DFT results

bare TiN(100), reaction [C6H6N]* + WCl5 → Cl* + [C6H6N]WCl4 at a full inhibitor layer of aniline (bound by aniline → C6H6N* + ½ H2; 4.5 per nm²), 1.78 nm² cell, gas at 10 Pa
functional: transition-state theory on r2SCAN+rVV10
remark: not checked against measurements; from a constrained structure, not a true saddle; in the adsorbed product the ligand only bridges to the surface; its electronic state is in doubt; the adsorbed precursor is ionized, so this holds only at about one per cell; the separated products may be too high; the top may be a constrained point on the way into the layer; with estimated vibrations
log10 of the net rate per site in s⁻¹, ignoring competing reactions (250 °C): -11.7
log10 of the net rate per site in s⁻¹, ignoring competing reactions (400 °C): -9.6
log10 of the net rate per site in s⁻¹, ignoring competing reactions (550 °C): -8.2

hydroxylated monoclinic ZrO2(-111), with 4.5 bridging OH per nm², carrying the product of O-H* + Ru(EtCp)(dmpd) → O-Ru(EtCp)* + Hdmpd, reaction Ru(EtCp)* + H2 → RuH* + EtCpH, 1.33 nm² cell, gas at 10 Pa
functional: transition-state theory on HSE06-D3(BJ)//r2SCAN+rVV10
remark: not checked against measurements; a barrierless path may exist; from a constrained structure, not a true saddle; includes a rearrangement of the surface; with estimated vibrations
log10 of the net rate per site in s⁻¹, ignoring competing reactions (150 °C): -24.9
log10 of the net rate per site in s⁻¹, ignoring competing reactions (250 °C): -18.7
log10 of the net rate per site in s⁻¹, ignoring competing reactions (350 °C): -14.5
log10 of the net rate per site in s⁻¹, ignoring competing reactions (450 °C): -11.5

bare amorphous Al2O3, reaction [C6H6N]* + Ru(tmm)(CO)3 → [C6H6N]Ru(tmm)(CO)2* + CO (Ru(tmm)(CO)3 = tricarbonyl(trimethylenemethane)ruthenium) at a full inhibitor layer of aniline (bound by aniline → C6H6N* + H*; 2.7 per nm²), less one molecule per cell,, 1.11 nm² cell, gas at 10 Pa
functional: transition-state theory on r2SCAN+rVV10
remark: not checked against measurements; from a constrained structure, not a true saddle; one patch of a glass that a learned potential made; with estimated vibrations
log10 of the net rate per site in s⁻¹, ignoring competing reactions (150 °C): -20.6
log10 of the net rate per site in s⁻¹, ignoring competing reactions (250 °C): -16.5
log10 of the net rate per site in s⁻¹, ignoring competing reactions (350 °C): -13.8

bare Cu(111), reaction SiH2(NEt2)2 → C8H21N2Si* + H* (by C-H scission; SiH2(NEt2)2 = bis(diethylamino)silane) at a full inhibitor layer of butanethiol (bound by BuSH → C4H9S* + ½ H2; 6.1 per nm²), 1.48 nm² cell, gas at 10 Pa
functional: transition-state theory on rev-vdW-DF2//r2SCAN+rVV10
remark: not checked against measurements; a surface atom is drawn up, over an unknown barrier; from a constrained structure, not a true saddle; the final products' energy is unknown; with estimated vibrations
log10 of the net rate per site in s⁻¹, ignoring competing reactions (150 °C): -37.3
log10 of the net rate per site in s⁻¹, ignoring competing reactions (250 °C): -30.7
log10 of the net rate per site in s⁻¹, ignoring competing reactions (350 °C): -26.2

α-cristobalite SiO2(101) with 4.9 single silanols per nm², reaction O-H* + Ru(tmm)(CO)3 → O-Ru(CO)3(tmm·H)* (Ru(tmm)(CO)3 = tricarbonyl(trimethylenemethane)ruthenium) at a full inhibitor layer of (dimethylamino)trimethylsilane (bound by SiMe3(NMe2) + H* → SiC3H9* + C2H7N; 2.5 per nm²), less one molecule per cell,, 1.63 nm² cell, gas at 10 Pa
functional: transition-state theory on HSE06-D3(BJ)//r2SCAN+rVV10
remark: not checked against measurements; the product can fall back, so it assumes a further step that takes 1 s; with estimated vibrations
log10 of the net rate per site in s⁻¹, ignoring competing reactions (150 °C): -8.9
log10 of the net rate per site in s⁻¹, ignoring competing reactions (250 °C): -9.8
log10 of the net rate per site in s⁻¹, ignoring competing reactions (350 °C): -10.5

bare W(110), reaction HfCp(NMe2)3 → C11H22HfN3* + H* (by C-H scission; HfCp(NMe2)3 = (cyclopentadienyl)tris(dimethylamido)hafnium) at a full inhibitor layer of aniline (bound by aniline → C6H6N* + ½ H2; 2.7 per nm²), less one molecule per cell,, 1.48 nm² cell, gas at 10 Pa
functional: transition-state theory on optB88-vdW//r2SCAN+rVV10
remark: not checked against measurements; an unconfirmed saddle; assumes that the H is carried off; its electronic state is in doubt; with estimated vibrations
log10 of the net rate per site in s⁻¹, ignoring competing reactions (150 °C): 3.2
log10 of the net rate per site in s⁻¹, ignoring competing reactions (250 °C): 1.3
log10 of the net rate per site in s⁻¹, ignoring competing reactions (350 °C): -0.1

amorphous HfO2 with 6.7 OH per nm², reaction Hf(NO3)4 → Hf(NO3)3* + NO3* at a full inhibitor layer of aniline (bound by aniline + OH* → C6H6N* + H2O; 4.2 per nm²), 1.19 nm² cell, gas at 10 Pa
functional: transition-state theory on r2SCAN+rVV10
remark: not checked against measurements; a higher saddle may lie on the way; from a constrained structure, not a true saddle; one patch of a glass that a learned potential made; other bonds change too; the product can fall back, so it assumes a further step that takes 1 s; with estimated vibrations
log10 of the net rate per site in s⁻¹, ignoring competing reactions (150 °C): -30.9
log10 of the net rate per site in s⁻¹, ignoring competing reactions (250 °C): -28.1
log10 of the net rate per site in s⁻¹, ignoring competing reactions (350 °C): -26.1

amorphous Si3N4 with 4.3 NH2 and 4.3 NH per nm², carrying the product of N-H* + Ru(EtCp)(NC4H4) → N-Ru(EtCp)* + pyrrole, reaction Ru(EtCp)* + H2 → RuH(EtCp)* + H* (with that H on an atom that held the fragment), 1.16 nm² cell, gas at 10 Pa
functional: transition-state theory on ωB97M-V//r2SCAN+rVV10
remark: not checked against measurements; a higher saddle may lie on the way; a lower path may exist; its edge-sharing tetrahedra may be unusually reactive; one patch of a glass that a learned potential made; the precursor's own reaction is doubtful; the product can fall back, so it assumes a further step that takes 1 s; the slab has a lower form
log10 of the net rate per site in s⁻¹, ignoring competing reactions (150 °C): -8.3
log10 of the net rate per site in s⁻¹, ignoring competing reactions (250 °C): -8.8
log10 of the net rate per site in s⁻¹, ignoring competing reactions (350 °C): -9.1
log10 of the net rate per site in s⁻¹, ignoring competing reactions (450 °C): -9.4

clean c-TaN(100), distorted, reaction Ru(dmbd)(CO)3 → C9H9O3Ru* + H* (by C-H scission, on the surface's metal atoms; Ru(dmbd)(CO)3 = tricarbonyl(2,3-dimethylbutadiene)ruthenium), 1.54 nm² cell, gas at 10 Pa
functional: transition-state theory on r2SCAN+rVV10
remark: this method missed its lab check on sticking probabilities; a structure isn't fully relaxed; assumes that the H is carried off; includes a rearrangement of the surface; its electronic state is in doubt; other bonds change too; the adsorbed molecule has a nearly broken bond; the ideal slab's distortion is peculiar to this cell; with estimated vibrations
log10 of the net rate per site in s⁻¹, ignoring competing reactions (150 °C): -0.9
log10 of the net rate per site in s⁻¹, ignoring competing reactions (250 °C): 1.8
log10 of the net rate per site in s⁻¹, ignoring competing reactions (350 °C): 3.6
log10 of the net rate per site in s⁻¹, ignoring competing reactions (450 °C): 4.0

Cu2O(100) with 5.6 bridging OH per nm² (a model of copper's native oxide), carrying the product of O-H* + Ru(EtCp)(NC4H4) → O-Ru(EtCp)* + pyrrole, reaction Ru(EtCp)* + H2 → RuH(EtCp)* + H* (with that H on an atom that held the fragment), 1.43 nm² cell, gas at 10 Pa
functional: transition-state theory on HSE06-D3(BJ)//r2SCAN+rVV10
remark: not checked against measurements; a lower path may exist; the precursor's own reaction is doubtful; the product can fall back, so it assumes a further step that takes 1 s; with estimated vibrations
log10 of the net rate per site in s⁻¹, ignoring competing reactions (150 °C): -14.3
log10 of the net rate per site in s⁻¹, ignoring competing reactions (250 °C): -13.5
log10 of the net rate per site in s⁻¹, ignoring competing reactions (350 °C): -13.0
log10 of the net rate per site in s⁻¹, ignoring competing reactions (450 °C): -12.6

amorphous Ta2O5 with 4.7 OH per nm², reaction MoCl5 → MoCl4* + Cl* at a full inhibitor layer of ethanol (bound by EtOH + OH* → C2H5O* + H2O; 4.7 per nm²), 1.27 nm² cell, gas at 10 Pa
functional: transition-state theory on optB88-vdW//r2SCAN+rVV10
remark: not checked against measurements; an unconfirmed saddle; in the adsorbed product the ligand only bridges to the surface; one patch of a glass that a learned potential made; the product can fall back, so it assumes a further step that takes 1 s; the slab has a lower form; with estimated vibrations
log10 of the net rate per site in s⁻¹, ignoring competing reactions (550 °C): -12.7

bare Co(0001) surface, reaction [C2H3O2]* + CoCp2 → C5H5* + [C2H3O2]Co(C5H5)* (CoCp2 = bis(cyclopentadienyl)cobalt) at a full inhibitor layer of acetic acid (bound by AcOH → C2H3O2* + ½ H2; 6.8 per nm²), 1.47 nm² cell, gas at 10 Pa
functional: transition-state theory on r2SCAN+rVV10
remark: not checked against measurements; a structure isn't fully relaxed; from a constrained structure, not a true saddle; the final products' energy is unknown; with estimated vibrations
log10 of the net rate per site in s⁻¹, ignoring competing reactions (150 °C): -41.0
log10 of the net rate per site in s⁻¹, ignoring competing reactions (250 °C): -33.4
log10 of the net rate per site in s⁻¹, ignoring competing reactions (350 °C): -28.2